Simulation summary

compound; symmetry; functional; result
tetragonal HfZrAu2Ge4; P4mm, No. 99; r2SCAN meta-GGA; "mean atoms-in-molecules (AIM) basin volume for Hf 14.3 Å^3; mean atoms-in-molecules (AIM) basin volume for Zr 14.5 Å^3; mean atoms-in-molecules (AIM) basin volume for Au 19.0 Å^3; mean atoms-in-molecules (AIM) basin volume for Ge 19.3 Å^3"
trigonal Pb3Zn3V2PoO14; P321, No. 150; r2SCAN meta-GGA; "mean atoms-in-molecules (AIM) basin volume for Pb 23.1 Å^3; mean atoms-in-molecules (AIM) basin volume for Zn 10.2 Å^3; mean atoms-in-molecules (AIM) basin volume for V 7.6 Å^3; mean atoms-in-molecules (AIM) basin volume for Po 11.7 Å^3; mean atoms-in-molecules (AIM) basin volume for O 15.2 Å^3"
hexagonal CoIr3; P-6m2, No. 187; r2SCAN meta-GGA; "mean atoms-in-molecules (AIM) basin volume for Co 10.2 Å^3; mean atoms-in-molecules (AIM) basin volume for Ir 14.7 Å^3"
tetragonal Cs2GeCl5F; I4mm, No. 107; r2SCAN+rVV10; "mean atoms-in-molecules (AIM) basin volume for Cs 36.0 Å^3; mean atoms-in-molecules (AIM) basin volume for Ge 8.2 Å^3; mean atoms-in-molecules (AIM) basin volume for Cl 30.0 Å^3; mean atoms-in-molecules (AIM) basin volume for F 17.8 Å^3"
monoclinic FrAlS3; P2_1/c, No. 14; r2SCAN+rVV10; "mean atoms-in-molecules (AIM) basin volume for Fr 42.0 Å^3; mean atoms-in-molecules (AIM) basin volume for Al 5.0 Å^3; mean atoms-in-molecules (AIM) basin volume for S 32.3 Å^3"
tetragonal YMnNiSi2; I-4m2, No. 119; r2SCAN meta-GGA; "mean atoms-in-molecules (AIM) basin volume for Y 14.8 Å^3; mean atoms-in-molecules (AIM) basin volume for Mn 12.8 Å^3; mean atoms-in-molecules (AIM) basin volume for Ni 14.7 Å^3; mean atoms-in-molecules (AIM) basin volume for Si 18.4 Å^3"
monoclinic RbAgYBr5; C2/c, No. 15; r2SCAN+rVV10; "mean atoms-in-molecules (AIM) basin volume for Rb 29.6 Å^3; mean atoms-in-molecules (AIM) basin volume for Ag 25.1 Å^3; mean atoms-in-molecules (AIM) basin volume for Y 14.8 Å^3; mean atoms-in-molecules (AIM) basin volume for Br 40.6 Å^3"
monoclinic RbCuAl(PO4)2; P2_1/c, No. 14; r2SCAN+U; "mean atoms-in-molecules (AIM) basin volume for Rb 25.4 Å^3; mean atoms-in-molecules (AIM) basin volume for Cu 9.4 Å^3; mean atoms-in-molecules (AIM) basin volume for Al 3.4 Å^3; mean atoms-in-molecules (AIM) basin volume for P 2.7 Å^3; mean atoms-in-molecules (AIM) basin volume for O 15.1 Å^3"
monoclinic C21H15FO2S; P2_1, No. 4; r2SCAN+rVV10; "mean atoms-in-molecules (AIM) basin volume for C 10.5 Å^3; mean atoms-in-molecules (AIM) basin volume for H 6.3 Å^3; mean atoms-in-molecules (AIM) basin volume for O 16.7 Å^3; mean atoms-in-molecules (AIM) basin volume for S 16.8 Å^3; mean atoms-in-molecules (AIM) basin volume for F 16.5 Å^3"
PrOs2B2; Fddd; r2SCAN meta-GGA; "mean atoms-in-molecules (AIM) basin volume for Pr 19.1 Å^3; mean atoms-in-molecules (AIM) basin volume for Os 19.3 Å^3; mean atoms-in-molecules (AIM) basin volume for B 9.2 Å^3"
tetragonal LaPd2O4; I4_1/a, No. 88; r2SCAN meta-GGA; "mean atoms-in-molecules (AIM) basin volume for La 17.3 Å^3; mean atoms-in-molecules (AIM) basin volume for Pd 14.0 Å^3; mean atoms-in-molecules (AIM) basin volume for O 11.4 Å^3"
tetragonal LuTaO4; I4_1/a, No. 88; r2SCAN meta-GGA; "mean atoms-in-molecules (AIM) basin volume for Lu 11.3 Å^3; mean atoms-in-molecules (AIM) basin volume for Ta 9.7 Å^3; mean atoms-in-molecules (AIM) basin volume for O 12.5 Å^3"